Simulation summary

[HISS] beta-Ga2O3 (C2/m), C on O's site next to interstitial H, on the O site with 3 Ga neighbours at a mean 1.91 Å, net spin 0 μB at charge +1 and 1 μB at charge 0, in a metastable form at charge +1 (remark: one charge is never the lowest (negative U); this method missed its lab check): transition level above valence band (+1/0) = 3.35 eV, transition level below conduction band (+1/0) = 2.04 eV
[r2SCAN+rVV10] vitreous Hf₂Si₂O₅N₂, reaction Si-O + HCl → Si-Cl + H-O of one molecule with one Si-O bond, at one 1.58 Å bond picked for a low transition state, with the attacked Si bonded to 4 O, and the leaving O to 1 Si and 1 Hf at an angle of 139° to the bond (remark: this method missed its lab check on reaction energies; a learned potential made the glass; other bonds change too; the search is unsure in glasses with a metal; the molecule splits at another bond first; the attacked bond doesn't fully break): reaction energy (from the free gas and the empty glass, negative if favourable) = 0.48 eV
[HSE06 on r2SCAN geometries] amorphous In-Ga-Zn-O (In:Ga:Zn = 1:3:6), Zn atom (bonded to 4 O at 2.00 to 2.19 Å), defect-free, quenched sample 5 (remark: such values missed their lab check; a learned potential made the glass): quadrupole coupling C_Q of ⁶⁷Zn = 19.3 MHz
[HSE06 hybrid DFT] HfO₂ (Pca2₁, No. 29), silicon–magnesium complex (Si_Hf–Mg_Hf), charge -3, spin 1/2, about C1 symmetry, nucleus: O with 3 Hf at 2.07 to 2.14 Å, 2.72 Å from the atom with the most spin (remark: the electron may be partly the host's own): isotropic ¹⁷O hyperfine coupling a = -39.5 MHz, axial ¹⁷O hyperfine coupling b (A∥ = a + 2b) = -3.86 MHz, quadrupole coupling eQVzz/h of ¹⁷O = -1.43 MHz, field-gradient asymmetry η = 0.89, net spin on the atom (in its Voronoi cell) = 0.045 electrons, net s spin on the atom (in its PAW sphere) = 0.004 electrons
[rev-vdW-DF2] uncovered (110) surface of TiO₂ with the rutile structure, ordered monolayer of the alcohol C10H5F17O (R-OH → RO* + H*, R = 1H,1H,2H,2H-perfluorodecyl, H* on a surface anion), 2.61 molecules per nm², 1 per cell (remark: this kind of calculation missed its lab check; sensitive to the slab's thickness; such changes were mostly too negative): change in work function on coating (the step in the vacuum level, with no band bending) = -0.50 eV
[DD-r2SCAN] hafnon (HfSiO₄), oxygen-site nitrogen (N_O), net spin 1 μB at charge +4 and 2 μB at charge +3 (remark: it has rearranged away from the named sites; the same atoms are lower as another defect; one charge is never the lowest (negative U); the spin is unsure; from an extrapolated curve; such values missed their lab check): relaxation energy (charge +4, from the geometry of charge +3) = 4.40 eV
[r2SCAN meta-GGA] a Si vacancy near the interface of HfSiO4 on Si(001), 3.1 Å into the Si from interface 1, the upper (001) face of Si against HfSiO4, at a site bonded to 4 Si (remark: one site in one model; a nearby site is lower; a lower state of another sort isn't counted; includes a wider rearrangement of the stack; the defect moves or rebonds away from this site; the same calculation in HSE06 missed its lab check): effective correlation energy U (charge -1) = 0.51 eV
[DD-PBE0 on HSE06 geometries] rutile GeO₂ (P4₂/mnm, No. 136), germanium-site silver (Ag_Ge), charge -1, spin 1, about D2h symmetry, nucleus: Ge with 6 O at 1.84 to 1.92 Å, 3.44 Å from the atom with the most spin, mean of 4 alike: quadrupole coupling eQVzz/h of ⁷³Ge = 11.2 MHz, net spin on the atom (in its Voronoi cell) = 0.001 electrons
[PBEsol on r2SCAN geometries] interstitial Ir in organosilicate glass (SiCOH) with CH₂ making up a quarter of the inter-silicon bridges, charge +1, Fermi level at mid-gap, mean over cells' lowest sites (remark: not checked against measurements; the glass is a bond-switching model): solution energy (against bulk Ir) = 4.43 eV, solution energy (against a free Ir atom) = -3.95 eV
[r2SCAN on r2SCAN+rVV10 geometries] hydroxylated w-ZnO(0001) with a bridging OH coverage of 5.6 nm⁻², surface O atom (bonded to 2 H and Zn; donating an H bond to O; 0.6 Å above the adsorbate-free surface's top heavy atom) beside intact adsorbed BCl3, coverage 0.92 per nm² (remark: the slab has an unscreened polarization field; at best metastable, as a reacted form is lower; a bond of the surface opens): Bader charge of O (ground state) = -1.28 e, Bader charge of O (with the core hole, counting its charge) = -0.80 e
[r2SCAN+rVV10] cluster of 5 Ta atoms on the clean β-Si₃N₄(0001) surface, lowest form found, unreacted with the surface (remark: this method missed its lab check; the intact adatom is only metastable; rests on an intact structure that is metastable against reacting with the surface; the surface is metastable, as it has a lower form; the flat form isn't level): binding energy per atom against isolated adatoms (positive if bound) = -0.83 eV
[HSE06 hybrid DFT] monoclinic ZrO₂ (P2₁/c, No. 14), zirconium-site tungsten (W_Zr), charge -1, spin 3/2, about C1 symmetry, nucleus: O with 2 Zr at 2.03 to 2.08 Å and 1 W at 2.06 Å, 2.06 Å from the atom with the most spin: principal ¹⁷O hyperfine value (smallest in size) = -1.18 MHz, principal ¹⁷O hyperfine value (middle in size) = -2.93 MHz, principal ¹⁷O hyperfine value (largest in size) = 3.42 MHz, core-polarization part of the isotropic ¹⁷O hyperfine coupling = 1.24 MHz